LAK + Landauer transport gives H at the Σ17 (530)[001] symmetric tilt grain boundary in bcc Mo (interstitial, 1.15 solute atoms per nm²) (remark: the same calculation in r2SCAN missed its lab check on pure metals' clean boundaries; may not be converged) an impurity-induced excess boundary resistance (resistance × area) of -0.040 fΩ m², an AR of 0.897 fΩ m², a 1 − T̄ (T̄ = mean electron transmission probability) of 50.9 % and an areal Landauer conductance of 0.5671 ×10¹⁵ S/m².